| compound | system | theory | remark | out-of-plane electric field in the film (negative if it opposes the polarization) [MV/cm] |
|---|---|---|---|---|
| shorted FeCAP made of (001)-oriented Pca21 Hf₀.₅Zr₀.₅O₂ and (100)-oriented, oxygen-terminated RuO₂ electrodes | 8 cation planes thick, ordered alloy, rutile RuO2 strained to fit the film, abrupt single-domain model, polarization counted from cubic fluorite, with 1/2 O added for each outermost cation at its top interface, polarized away from the top interface | RPBE on r²SCAN+rVV10 geometries | not checked against measurements; sensitive to spin; the film became distorted at an interface | -9.7 |
| a shorted capacitor of tetragonal (P4mm) KNbO3 (001) between LaO-ended LaNiO3(001) electrodes | 17 cation planes thick, ending in NbO2, cubic perovskite LaNiO3 strained to fit the film, started as one domain, polarity named as it started | PBEsol on r²SCAN+rVV10 geometries | not checked against measurements; the film split into two opposed domains, so its polarization and field are only means; sensitive to the k-mesh; carriers spilled into the film in r2SCAN+rVV10, so barriers and fields reflect a pinned band edge, not the interface; rough, as the potential in the film isn't linear | -0.1 |
| metal-ferroelectric-metal stack of (001)-oriented P4mm PbTiO₃ and Rh(001) electrodes at zero bias | thickness 16 cation planes, TiO₂ at the lower interface and PbO at the upper, fcc Rh at the film's in-plane lattice constant, abrupt interfaces, one domain, P↓ pointing away from the top interface | LDA on r²SCAN+rVV10 geometries | not checked against measurements; carriers spilled into the film in r2SCAN+rVV10, so barriers and fields reflect a pinned band edge, not the interface | -3.7 |
| a shorted capacitor of wurtzite Ga0.67Sc0.33N (0001) between Al-ended NiAl(001) electrodes | 8 cation planes thick, ordered alloy with zigzag chains of the rarer cation, CsCl-type NiAl strained to fit the film, abrupt single-domain model | PBEsol on r²SCAN+rVV10 geometries | not checked against measurements | 5.1 |
| shorted FeCAP made of (001)-oriented Pca21 ZrO₂ and (0001)-oriented, tungsten-terminated WN electrodes | single-domain slab with 8 cation planes, WN in the NiAs structure strained to fit it, atomically abrupt interfaces, polarization measured from the cubic fluorite structure | LDA on r²SCAN+rVV10 geometries | not checked against measurements; the electrode is strained by up to 6.8% | 1.1 |
| metal-ferroelectric-metal stack of (001)-oriented Pca2_1 Hf₀.₅Zr₀.₅O₂ and Si-terminated CoSi₂(001) at zero bias | 8 cation planes thick, ordered alloy, fluorite-type CoSi2 strained to fit the film, abrupt single-domain model, polarization counted from cubic fluorite, with 1 O removed for each outermost cation at its top interface, polarized away from the top interface | r²SCAN+rVV10 | not checked against measurements; the electrode is strained by up to 5.1% | 0.6 |
| (111)-oriented polar orthorhombic HfO₂ (space group Pca2_1) between short-circuited (0001)-oriented ruthenium electrodes | 6 cation planes thick, hcp Ru strained to fit the film, abrupt single-domain model, polarization counted from cubic fluorite, with 1/2 O removed and 1/2 N added for each outermost cation at its top interface, polarized toward the top interface | TASK on r²SCAN+rVV10 geometries | not checked against measurements | -1.0 |
| ferroelectric orthorhombic (Pca2_1) Hf₀.₅Zr₀.₅O₂(111) sandwiched between short-circuited Pt(111) electrodes | 6 cation planes thick, ordered alloy, fcc Pt strained to fit the film, abrupt single-domain model, polarization counted from cubic fluorite, with Al in place of all the outermost cations and 1/2 O removed for each outermost cation at its top interface, polarized toward the top interface | RPBE on r²SCAN+rVV10 geometries | not checked against measurements; an electrode reconstructed | 3.1 |
| (0001)-oriented wurtzite Ga₀.₆₇Sc₀.₃₃N between short-circuited ruthenium-terminated RuAl(001) electrodes | 8 cation planes thick, ordered alloy with zigzag chains of the rarer cation, CsCl-type RuAl strained to fit the film, single domain | PBEsol on r²SCAN+rVV10 geometries | not checked against measurements; an interface reacted | -2.9 |
| (001)-oriented polar orthorhombic HfO₂ (space group Pca2_1) between short-circuited (110)-oriented molybdenum electrodes | 8 cation planes thick, bcc Mo strained to fit the film, abrupt single-domain model, polarization counted from cubic fluorite, with 1/2 H added for each outermost cation at its top interface, polarized toward the top interface | LDA on r²SCAN+rVV10 geometries | not checked against measurements | 1.8 |
| (001)-oriented polar orthorhombic ZrO₂ (space group Pca2_1) between short-circuited (0001)-oriented ruthenium electrodes | 8 cation layers, hexagonal close-packed Ru strained into lattice match with the film, sharp-interface monodomain model, P relative to Fm-3m fluorite | PBEsol on r²SCAN+rVV10 geometries | not checked against measurements; the electrode is strained by up to 5.5% | 2.5 |
| (111)-oriented polar orthorhombic Hf₀.₅Zr₀.₅O₂ (space group Pca2_1) between short-circuited (0001)-oriented ruthenium electrodes | 6 cation planes thick, ordered alloy, hcp Ru strained to fit the film, abrupt single-domain model, polarization counted from cubic fluorite, with Mo in place of all the outermost cations and 1 O added for each outermost cation at its top interface, polarized toward the top interface | TASK on r²SCAN+rVV10 geometries | not checked against measurements; rough, as the potential in the film isn't linear; the film became distorted at an interface | 2.9 |
| (0001)-oriented wurtzite Zn₀.₆₇Mg₀.₃₃O between short-circuited rhodium-terminated RhAl(001) electrodes | thickness 8 cation layers, zigzag-chain ordering of the minority cation, RhAl in the CsCl structure strained to the film's in-plane lattice, single domain, abrupt interfaces | RPBE on r²SCAN+rVV10 geometries | not checked against measurements; the electrode is strained by up to 5.8%; a band edge may be pinned at the Fermi level | 1.3 |